Calculations on Mn2ZrSn (space group Fm-3m) with r²SCAN yield a density of 7.51 g/cm3, an atomization energy per atom of 4.06 eV atom⁻¹ and a density of states at the Fermi energy of 0.55 per eV per atom.

Calculations on Mn2CoNi (space group P4/mmm) with r²SCAN yield a density of 7.89 g/cm3, an atomization energy per atom of 4.20 eV atom⁻¹ and a density of states at the Fermi energy of 0.483 per eV per atom.

Calculations on LaAg3F12 (space group Im-3) with r²SCAN yield a density of 5.56 g/cm3 and a formation energy with respect to competing phases of -10 meV/atom.

With r²SCAN, we obtain for IrPdPt7Pb (space group I4/mmm) a density of 19.59 g/cm3, a formation energy with respect to competing phases of 37 meV/atom, an atomization energy per atom of 5.43 eV atom⁻¹ and a density of states at the Fermi energy of 0.92 per eV per atom.

With r²SCAN, we obtain for SbBO3 (space group R3c) a density of 4.24 g/cm3, a formation energy with respect to competing phases of 77 meV/atom and an atomization energy per atom of 5.37 eV atom⁻¹.

Calculations on CrTi2O6 (space group P42/mnm) with r2SCAN+U yield a density of 4.44 g/cm3.

Calculations on KRu2Sb2 (space group I4/mmm) with r²SCAN yield a density of 6.45 g/cm3, an atomization energy per atom of 3.92 eV atom⁻¹ and a density of states at the Fermi energy of 0.581 per eV per atom.

With r²SCAN, we obtain for PrRh2As2 (space group P4/nmm) a density of 9.01 g/cm3, a formation energy with respect to competing phases of 1 meV/atom and a density of states at the Fermi energy of 0.56 per eV per atom.